First-principles data

We ran optB88-vdW//rev-vdW-DF2 on OBO* on Mo(321) (remark: the same calculation in rev-vdW-DF2 missed its lab check) and found that its ΔE_form with H2O, BH3 and H2 gases as the energy reference is -4.92 eV.
We ran HSE06 (relaxed in HSE06) on the nitrogen-on-oxygen substitutional defect in InGaZnO4 (amorphous, 270 K/ps cooling) (where the host O had bonds of 1.93 Å to Zn and 2.06 and 2.13 Å to In, Fermi level at the bottom of the conduction band, with respect to 1/2 N2 and 1/2 O2) (remark: a learned potential made the glass; not checked against measurements, and a related check on crystals missed; one site in one model; includes a lasting rearrangement of the glass) and found that its charged-state formation energy (q = +1) is 5.61 eV.
When Ru(C2H5)(CO)2* on Ru(10-15) is calculated with RPBE//rev-vdW-DF2 (remark: the same calculation in rev-vdW-DF2 missed its lab check), the E_f (vs. Ru(s), CH4(g), H2O(g), H2(g)) is 4.31 eV.
We ran rev-vdW-DF2 on BH2 adsorbed on Rh(111) precovered with 23.8 B per nm² (1.01 nm² cell) (remark: this method missed its lab check on clean surfaces; the surface itself rearranges; the layer rearranges into a lower form than its reference; an adsorbed state may be short-lived; the layer has a lower arrangement that the search missed) and found that its formation energy referenced to gas-phase BH3 and H2 is -1.43 eV and its E_ads − E_ads(clean surface), positive if weaker is 0.87 eV.